We ran MACE-MPA-0+D3(BJ) (machine-learned potential) on SrScAgTe3 in P21/m (remark: doubtful: it relaxed to a cell whose proportions differ from the given one's by over 8%) and found that its lowest Γ-point phonon frequency excluding acoustic modes (imaginary reported as negative) is 39.58 1/cm.

When trigonal AuAgNi6In4 in No. 156 is calculated with MACE-MPA-0 (machine-learned potential), the lowest Γ-point phonon frequency excluding acoustic modes (imaginary reported as negative) is 21.09 1/cm.

When monoclinic MoPd3Ni in No. 15 is calculated with PET-OMat-S (machine-learned potential), the lowest Γ-point phonon frequency excluding acoustic modes (imaginary reported as negative) is 51.51 1/cm.

We ran PET-OMat-S (machine-learned potential) on monoclinic Cr2TiVN4 in No. 8 and found that its lowest Γ-point phonon frequency excluding acoustic modes (imaginary reported as negative) is 71.10 1/cm.

We ran HSE06 on VB4 in Immm and found that its lowest Γ-point phonon frequency excluding acoustic modes (imaginary reported as negative) is 418.8 1/cm.

We ran HSE06+D3(BJ) on rhombohedral C4Cl3CoO4Ge in No. 146 (under 2 GPa) and found that its lowest Γ-point phonon frequency excluding acoustic modes (imaginary reported as negative) is 73.72 1/cm.

When orthorhombic CI3F in No. 62 is calculated with rVV10, the lowest Γ-point phonon frequency excluding acoustic modes (imaginary reported as negative) is 16.12 1/cm.

When tetragonal BaLa2O2 in No. 139 is calculated with PBEsol, the lowest Γ-point phonon frequency excluding acoustic modes (imaginary reported as negative) is 22.04 1/cm.

When tetragonal Pt4In3Sn in No. 139 is calculated with r2SCAN, the lowest Γ-point phonon frequency excluding acoustic modes (imaginary reported as negative) is 33.32 1/cm.

We ran PET-MAD-S 1.6 (machine-learned potential) on orthorhombic In3GaAlSb5 in No. 44 and found that its lowest Γ-point phonon frequency excluding acoustic modes (imaginary reported as negative) is 37.50 1/cm.

When tetragonal Ta2CrRu in No. 123 is calculated with PET-OMat-S (machine-learned potential), the lowest Γ-point phonon frequency excluding acoustic modes (imaginary reported as negative) is 98.54 1/cm.

When tetragonal Mn8Sn in No. 139 is calculated with PBEsol, the lowest Γ-point phonon frequency excluding acoustic modes (imaginary reported as negative) is 102.2 1/cm.

When AgCu3Ga3 in I4mm is calculated with PBEsol, the lowest Γ-point phonon frequency excluding acoustic modes (imaginary reported as negative) is 68.05 1/cm.

We ran SevenNet-0 (machine-learned potential) on tetragonal WCo2Al3 in No. 123 (remark: doubtful: it relaxed to a cell whose proportions differ from the given one's by over 8%) and found that its lowest Γ-point phonon frequency excluding acoustic modes (imaginary reported as negative) is 91.02 1/cm.

When orthorhombic Co4Pd3Ni in No. 71 is calculated with EAM (force field), the lowest Γ-point phonon frequency excluding acoustic modes (imaginary reported as negative) is 113.1 1/cm.

When cubic TiFe4In in No. 216 is calculated with LDA (remark: doubtful), the lowest Γ-point phonon frequency excluding acoustic modes (imaginary reported as negative) is 166.7 1/cm.

When cubic AuRh7 in No. 225 is calculated with PET-MAD-S 1.6 (machine-learned potential), the lowest Γ-point phonon frequency excluding acoustic modes (imaginary reported as negative) is 94.21 1/cm.

When rhombohedral COTe in No. 160 (uniaxial ε_[11-20] = +2%, ε⊥ = 0) is calculated with rVV10 (remark: doubtful: the differences between the cells may be largely numerical noise or rounding), the lowest Γ-point phonon frequency excluding acoustic modes (imaginary reported as negative) is 77.61 1/cm.

We ran EAM (force field) on monoclinic Ni5Co2Pt4 in No. 8 and found that its lowest Γ-point phonon frequency excluding acoustic modes (imaginary reported as negative) is 78.34 1/cm.

We ran PBEsol on tetragonal CdZnS2 in No. 115 ((110) biaxial strain, ε = +0.8%) and found that its lowest Γ-point phonon frequency excluding acoustic modes (imaginary reported as negative) is 44.30 1/cm, its orientationally averaged electronic relative permittivity εr,∞ is 6.296 and its directionally averaged long-wavelength refractive index is 2.509.

When monoclinic Sr2GaP2O8F2 in No. 14 ((001) biaxial strain, ε = +1.5%) is calculated with r2SCAN, the lowest Γ-point phonon frequency excluding acoustic modes (imaginary reported as negative) is 60.00 1/cm.

We ran MACE-MPA-0+D3(BJ) (machine-learned potential) on triclinic C12H10Br2ZnN2O4 in No. 2 and found that its lowest Γ-point phonon frequency excluding acoustic modes (imaginary reported as negative) is 21.22 1/cm.

When hexagonal SiSn in No. 186 (+3% equibiaxial strain in (0001), other strain components zero) is calculated with GFN1-xTB (tight binding), the lowest Γ-point phonon frequency excluding acoustic modes (imaginary reported as negative) is 35.14 1/cm.

When trigonal Fe3Al2Ge in No. 164 is calculated with PET-OMat-S (machine-learned potential), the lowest Γ-point phonon frequency excluding acoustic modes (imaginary reported as negative) is 169.6 1/cm.